DFT results

Formula & Space group & Functional & Formation energy [eV per atom] \\
\hline
Ca3Fe2O12SiZr2 & I4_1/acd & r2SCAN+U & -3.13 \\